First-principles data

Calculations on Ag2TlGaSSe3 (P1) with HSE yield a V/N of 26 Å³/atom.

Calculations on Y2ScInO (P4/mmm) with r²SCAN+D3(BJ)-ATM yield a V/N of 20 Å³/atom.